Simulation summary

monoclinic K2Se5 (C2/m), neutral selenium vacancy defect (Vac_Se) (5-fold site), supercell size: 28 atoms, chemical potential limit: K-rich
functional: PET-MAD-S 1.6 (machine-learned potential)
defect formation enthalpy ΔH_f: -0.46 eV